Simulation summary

SiCl₄ adsorbate on Si(111) with a complete Si–CH₃ termination layer, coverage 0.87 per nm², intact by ωB97M-V//r²SCAN+rVV10 (remark: not checked against measurements) → adsorption energy (negative if bound) -0.37 eV
acid–base equilibrium [ScF(H₂O)₅]²⁺ ⇌ H⁺ + [ScF(OH)(H₂O)₄]⁺ in aqueous medium by ωB97M-V/SMD//B3LYP-D4 with no outer waters and a literature proton hydration energy (remark: this method missed its lab check; the method's mean absolute error on like measurements is 4.1 log units) → negative base-10 logarithm of the acid dissociation constant at 25 °C 1.2, standard Gibbs free energy change for the reaction at 25 °C 6.8 kJ mol⁻¹
gas-phase ion-pair formation e⁻ + MgCl(NHMe) → Mg(NHMe)⁺ + Cl⁻ + e⁻ by ωB97M-V//ωB97X-D3(BJ) (remark: not checked against measurements) → thermochemical threshold at 0 K 8.25 eV
(2×1)-reconstructed Ge(100) surface with each dimer atom capped by a single H, etch step (*Ge)2GeF2 + HCl(g) → (*Ge)GeClF2 + *GeH (HCl breaking the Ge-Ge back bond; once the site has reacted with 1 HF), 1.28 nm² cell by HSE06-D3(BJ)//r²SCAN+rVV10 with a ωB97M-V cluster correction (remark: not checked against measurements) → reactant adsorption energy (negative if bound) -0.28 eV, E_rxn (product minus isolated reactants) -0.21 eV
gaseous CoCp(CNMe), name: (cyclopentadienyl)(methyl isocyanide)cobalt by B2GP-PLYP-D3(BJ)//ωB97X-D3(BJ) (remark: not checked against measurements) → adiabatic IP 6.59 eV, adiabatic electron affinity (EA_a) 0.28 eV
amorphous SiO2 with 4.1 F per nm², Al atom (in C2H6Al; bonded to 2 C, and to O and F of the surface) of reacted AlMe3 (split into C2H6Al (on F and O) and CH3 (on Si)), coverage 0.69 per nm² by r²SCAN on r²SCAN+rVV10 geometries (remark: one small patch, and a learned potential made the glass; the surface is metastable, as it has a lower form; other products may be lower) → Bader effective charge of aluminum in the ground state 2.35 e, QTAIM charge of Al in the presence of the core hole, including the hole's charge 2.55 e, adsorbate Bader electron gain in the core-hole state (overstates charge transfer) 0.19
freestanding (201)-oriented antipolar Pbca Hf₀.₅Zr₀.₅O₂ thin film with a thickness of 8 cation layers, indexed on a 10.0 × 5.2 × 5.1 Å cell, Hf and Zr in alternate planes, bare by r²SCAN+rVV10 (remark: this method missed its lab check) → interlayer relaxation between cation layers 1 and 2 relative to the bulk (numbered from the surface, averaged over both faces) -5.2 %, interlayer relaxation between cation layers 2 and 3 relative to the bulk (numbered from the surface, averaged over both faces) -0.6 %, interlayer relaxation between cation layers 3 and 4 relative to the bulk (numbered from the surface, averaged over both faces) 0.5 %, interlayer relaxation between cation layers 4 and 5 relative to the bulk (numbered from the surface, averaged over both faces) -1.3 %
Os₂Al₃ in I4/mmm, antisite Al on the Os sublattice by r²SCAN + dilute-defect thermodynamics (remark: not checked against measurements; uses lower magnetic states in which it wasn't relaxed) → effective formation energy at 300 °C in the stoichiometric crystal 1.33 eV, effective defect formation energy E_f,eff from the local Arrhenius slope of concentration at 300 °C, off-stoichiometric with 0.2 at.% excess Al 0.00 eV, effective defect formation energy E_f,eff from the local Arrhenius slope of concentration at 300 °C, off-stoichiometric with 0.2 at.% excess Os 2.67 eV